r2SCAN meta-GGA gives SbTaBi2Cl2 (space group #187) a density of states within about 0.2 eV of the Fermi level of 0.422 states/eV per atom.
GGA-PBE predicts that Nb3Fe8Al (space group #156) has a volume of 12.9 Å³ per atom.
GGA-PBE predicts that HoCoGa (space group #62) has a volume of 17.6 Å³ per atom.
EAM (force field) gives Au4Ag (space group #12) (uniaxial [010] strain of +1%) an energy relative to the unstrained cell of 0.444 meV/atom and a uniaxial stress, positive in tension of 0.821 GPa.
Tersoff (force field) predicts that Si6C (space group R3m) (-0.75% uniaxial strain along [11-20]) has a volume of 16.8 Å³ per atom.
rev-vdW-DF2 gives Hf2Si3C3Sn2 (space group #160) a volume of 16.5 Å³ per atom.
GFN1-xTB (tight binding) gives GaAl2PAs2 (space group P3m1) (at 3 GPa) a volume of 21.2 Å³ per atom.
PET-OMAD-S (machine-learned potential) gives A15 Nb3Au (uniaxial [111] strain of -1%) an energy relative to the unstrained cell of 0.497 meV/atom and a uniaxial stress, positive in tension of -0.995 GPa.